When V3B2 (P4/mbm, tetragonal) ((101) top surface, current along [010], single crystal with fully diffuse surfaces) is calculated with r2SCAN + a Boltzmann size-effect model (remark: not checked against measurements; its bulk resistivity comes from a calculation that missed its lab check), the resistivity of a 5 nm wide square wire at 295 K is 57.3 micro-ohm cm, the resistivity of a 10 nm wide square wire at 295 K is 34.2 micro-ohm cm and the resistivity of a 20 nm wide square wire at 295 K is 22.5 micro-ohm cm. We ran r2SCAN + a Boltzmann size-effect model on Li2RhAl (F-43m, cubic) ((111) top surface, current in that plane and perpendicular to [10-1], single crystal with fully diffuse surfaces) (remark: not checked against measurements; its bulk resistivity comes from a calculation that missed its lab check) and found that its resistivity of a 5 nm wide square wire at 295 K is 25.4 micro-ohm cm, its resistivity of a 10 nm wide square wire at 295 K is 16.2 micro-ohm cm and its resistivity of a 20 nm wide square wire at 295 K is 11.6 micro-ohm cm. When Pt5AgSi (P4/mmm, tetragonal) ((100) top surface, current along [010], single crystal with fully diffuse surfaces) is calculated with r2SCAN + a Boltzmann size-effect model (remark: not checked against measurements; its bulk resistivity comes from a calculation that missed its lab check), the resistivity of a 5 nm wide square wire at 295 K is 31.8 micro-ohm cm, the resistivity of a 10 nm wide square wire at 295 K is 22.2 micro-ohm cm and the resistivity of a 20 nm wide square wire at 295 K is 17.2 micro-ohm cm. When LiRuGa2 (Fm-3m, cubic) ((111) top surface, current along [10-1], single crystal with fully diffuse surfaces) is calculated with r2SCAN + a Boltzmann size-effect model (remark: not checked against measurements; its bulk resistivity comes from a calculation that missed its lab check), the resistivity of a 5 nm wide square wire at 295 K is 39.8 micro-ohm cm, the resistivity of a 10 nm wide square wire at 295 K is 31.2 micro-ohm cm and the resistivity of a 20 nm wide square wire at 295 K is 27.0 micro-ohm cm. When rock-salt TiC ((110) top surface, current in that plane and perpendicular to [1-10], single crystal with fully diffuse surfaces) is calculated with r2SCAN + a Boltzmann size-effect model (remark: not checked against measurements; its bulk resistivity comes from a calculation that missed its lab check), the resistivity of a 5 nm wide square wire at 295 K is 41.2 micro-ohm cm, the resistivity of a 10 nm wide square wire at 295 K is 27.7 micro-ohm cm and the resistivity of a 20 nm wide square wire at 295 K is 20.1 micro-ohm cm. When alpha-MoSi2 (I4/mmm, tetragonal) ((101) top surface, current along [010], single crystal with fully diffuse surfaces) is calculated with r2SCAN + a Boltzmann size-effect model (remark: not checked against measurements; its bulk resistivity comes from a calculation that missed its lab check), the resistivity of a 5 nm wide square wire at 295 K is 107 micro-ohm cm, the resistivity of a 10 nm wide square wire at 295 K is 65.7 micro-ohm cm and the resistivity of a 20 nm wide square wire at 295 K is 43.1 micro-ohm cm. When SrCu2Si2 (I4/mmm, tetragonal) (averaged over orientations, single crystal with fully diffuse surfaces) is calculated with PBEsol + a Boltzmann size-effect model (remark: not checked against measurements; its bulk resistivity comes from a calculation that missed its lab check), the resistivity of a 5 nm wide square wire at 295 K is 34.0 micro-ohm cm, the resistivity of a 10 nm wide square wire at 295 K is 21.8 micro-ohm cm, the resistivity of a 20 nm wide square wire at 295 K is 15.6 micro-ohm cm and the resistivity of a 50 nm wide square wire at 295 K is 11.9 micro-ohm cm. We ran PBEsol + a Boltzmann size-effect model on Ta2Si (I4/mcm) (averaged over orientations, single crystal with fully diffuse surfaces) (remark: not checked against measurements; its bulk resistivity comes from a calculation that missed its lab check) and found that its resistivity of a 5 nm wide square wire at 295 K is 73.5 micro-ohm cm, its resistivity of a 10 nm wide square wire at 295 K is 55.3 micro-ohm cm, its resistivity of a 20 nm wide square wire at 295 K is 46.3 micro-ohm cm and its resistivity of a 50 nm wide square wire at 295 K is 41.3 micro-ohm cm. When Au3Cd (Pm-3m, cubic) (averaged over orientations, single crystal with fully diffuse surfaces) is calculated with RPBE + a Boltzmann size-effect model (remark: not checked against measurements; its bulk resistivity comes from a calculation that missed its lab check), the resistivity of a 5 nm wide square wire at 295 K is 25.1 micro-ohm cm, the resistivity of a 10 nm wide square wire at 295 K is 16.0 micro-ohm cm, the resistivity of a 20 nm wide square wire at 295 K is 11.5 micro-ohm cm and the resistivity of a 50 nm wide square wire at 295 K is 8.80 micro-ohm cm. When MoNi3 (Pmmn) ((011) top surface, current in that plane and perpendicular to [100], single crystal with fully diffuse surfaces, with the a axis shorter than b) is calculated with r2SCAN + a Boltzmann size-effect model (remark: not checked against measurements; its bulk resistivity comes from a calculation that missed its lab check), the resistivity of a 5 nm wide square wire at 295 K is 59.3 micro-ohm cm, the resistivity of a 10 nm wide square wire at 295 K is 45.2 micro-ohm cm and the resistivity of a 20 nm wide square wire at 295 K is 38.0 micro-ohm cm. When orthorhombic RhSi ((010) top surface, current along [100], single crystal with fully diffuse surfaces) is calculated with r2SCAN + a Boltzmann size-effect model (remark: not checked against measurements; its bulk resistivity comes from a calculation that missed its lab check), the resistivity of a 5 nm wide square wire at 295 K is 605 micro-ohm cm, the resistivity of a 10 nm wide square wire at 295 K is 416 micro-ohm cm and the resistivity of a 20 nm wide square wire at 295 K is 325 micro-ohm cm. We ran r2SCAN + a Boltzmann size-effect model on WC-type MoP ((10-11) top surface, current along [-12-10], single crystal with fully diffuse surfaces) (remark: not checked against measurements; its bulk resistivity comes from a calculation that missed its lab check) and found that its resistivity of a 5 nm wide square wire at 295 K is 35.8 micro-ohm cm, its resistivity of a 10 nm wide square wire at 295 K is 24.1 micro-ohm cm and its resistivity of a 20 nm wide square wire at 295 K is 18.1 micro-ohm cm.